Crystal; Symmetry; Case; Method; Remark; Result
amorphous In-Ga-Zn-O (In:Ga:Zn = 5:1:3); -; "O atom (neighbours Zn at 1.92 Å (which has 4 O), Zn at 2.06 Å (4 O), In at 2.13 Å (5 O), In at 2.37 Å (6 O); 2.03 Å from the defect) at an O vacancy (charge +2; the missing O was bonded to 1 In and 3 Zn; nearest metals Zn at 2.2 Å, In at 2.2 Å, Zn at 2.3 Å, Zn at 2.3 Å and In at 2.8 Å), 1 eV broadening, energy scale calibrated to ZnO's measured peak"; r2SCAN with half a core hole; "such values missed their lab check; a learned potential made the glass"; "onset energy of the oxygen K-edge NEXAFS spectrum at the 0.25 Mb level 531.44 eV; spectral centroid Ec of the oxygen K-edge absorption in the range 528 to 548 eV 538.24 eV; position of the 1st of 4 absorption peaks at the O K edge 533.8 eV; O K-edge photoabsorption peak location (no. 2 of 4) 536.5 eV; O K-edge absorption peak energy (3rd of 4 peaks) 540.1 eV; energy of the 4th of 4 peaks in the oxygen K-edge X-ray absorption spectrum 546.8 eV"
magnesium oxide; -; gallium substitutional on magnesium, net spin 1 μB at charge 0 and 0 μB at charge -1; DFT-r2SCAN; "one charge is never the lowest (negative U); such values missed their lab check"; emission linewidth at 0 K for hole capture by the -1 charge state 0.74 eV
gaseous MgPh2; -; name: diphenylmagnesium; binary-encounter-Bethe (BEB) theory on Hartree-Fock orbitals with an ωB97M-V threshold; this method missed its lab check; σ_max (total electron-impact ionization) 29.0 Å²
α-cristobalite SiO2(101) with 4.9 single silanols per nm²; -; "band of the O-H stretch of hydrogen-bonded OH bonded to Si (the higher in wavenumber of 2 such; one mode per cell) at the reacting site before the step Ge-O-H* + Hf(NMe2)4 → Ge-O-Hf(NMe2)3* + HNMe2 (earlier: GeCl4 binds at O-H and loses Cl as HCl, then H2O replaces the grafted group's Cl with OH, releasing HCl (three times)), 1.6 nm² cell"; DFT-PBEsol; not checked against measurements; IR band intensity per simulation cell (electric field along the surface normal) 320 km/mol
HfF4 (100) surface; -; ligand transfer F* + SiI4 → I* + SiFI3, which hands I to a top Hf atom (originally bonded to 6 F), 1.52 nm² cell; HSE06-D3(BJ)//r2SCAN+rVV10; not checked against measurements; "binding energy of the reactant on the surface before reaction (negative if bound) -0.79 eV; energy change from the separated reactants to the products as adsorbed, desorption not included -0.72 eV; ΔEr between separated reactants and separated products, surface in its lowest-lying structure found -0.15 eV"
bond-breaking step CH3CH2OH* → CH2CH2OH* + H* on chlorine-precovered ruthenium (0001), 5.9 Cl nm⁻²; -; 1.02 nm² cell; harmonic transition-state theory on RPBE//rev-vdW-DF2; "the barrier may be too high, as the path starts above the reactants' lowest state; any barrier to entering the layer is left out"; log10 of the reactive sticking coefficient at 300 °C, neglecting site blocking by the layer -14.1
scandium-doped HfO2, monoclinic P21/c polymorph, 12.5% cation-site substitution, 3.12% of O sites vacant as compensation; -; clamped to the polar phase's (001) plane at -2% biaxial strain, in its own lowest orientation, one quasi-random Hf28Sc4O62 cell; HSE06 on r2SCAN+rVV10 geometries; not checked against measurements; "HOMO energy relative to the polar Pca2_1 film, anion-aligned -0.13 eV; E_CBM − E_CBM(polar Pca21 film), aligned at the anions -0.35 eV"
ZnTe; F-43m; in shear on (111) along [-1-12], other stresses relaxed; DFT-r2SCAN; -; frequency of the softest non-translational phonon mode in a small supercell under 31.5% shear strain (negative values denote imaginary modes) 0.84 THz
HfO2/SiO2/Si(110); -; "Hf atom (bonded to 6 O at 1.96 to 2.15 Å; 5.2 Å from the defect's centre; 1.3 Å into the amorphous HfO2 from the SiO2/HfO2 interface nearest the channel's lower face) at interstitial H (charge +1; 0.2 Å into the amorphous SiO2 from the SiO2/HfO2 interface nearest the channel's lower face) in a stack"; HSE06 ΔSCF; "atoms' shifts narrowly missed their lab check; one small model of the interface; a final state kept from drawing electrons into an empty level; the frozen core made Hf's shifts 21% too large in test molecules"; Hf 4f binding energy shift relative to the average inside the defect-free amorphous HfO2 0.05 eV
CH3O on the (111) surface of iridium precovered with 2.9 CH2CHCH2 species per nm²; -; 1.03 nm² cell; rev-vdW-DF2; this method missed its lab check on clean surfaces; "energy of formation from CH4(g), H2O(g) and H2(g) 1.09 eV; adsorption energy difference from the bare surface (positive if weaker) -0.04 eV"
baddeleyite-type hafnia; -; niobium–yttrium defect pair (Nb_Hf–Y_Hf), charge -1, spin 1/2, about C1 symmetry, nucleus: O with 1 Nb at 2.02 Å and 2 Hf at 2.07 to 2.12 Å, 2.02 Å from the atom with the most spin; DFT-HSE06; -; "principal component of A(¹⁷O) with the smallest absolute value -3.94 MHz; intermediate-magnitude principal value of the ¹⁷O hyperfine tensor 6.26 MHz; ¹⁷O HFC principal value Aii (greatest in magnitude) 8.48 MHz; core-polarisation term of the isotropic ¹⁷O HFCC 1.02 MHz"
bare Cu(100); -; "Ge atom (in GeH3; bonded to 3 H, and to 4 Cu of the surface) of reacted GeH4 (split into GeH3 (on Cu) and H (on Cu)), coverage 0.99 per nm²"; r2SCAN ΔSCF on r2SCAN+rVV10 geometries; "its lab check passed, but had no case like this; a 3p hole stands in for the 3d one; other products may be lower"; Ge 3d5/2 core-level binding energy relative to EF (calibrated against one experimental peak) 29.59 eV